the gas-phase dissociative electron attachment e⁻ + NiCl2(NHMe2) → NiCl(NHMe2) + Cl⁻; ωB97M-V//ωB97X-D3(BJ) (remark: not checked against measurements); thermochemical threshold at 0 K: -0.22 eV
gas-phase dissociative ionization e⁻ + NiCp(OH) → Ni(OH) + Cp⁺ + 2 e⁻; ωB97M-V//ωB97X-D3(BJ) (remark: not checked against measurements); thermochemical threshold at 0 K: 11.75 eV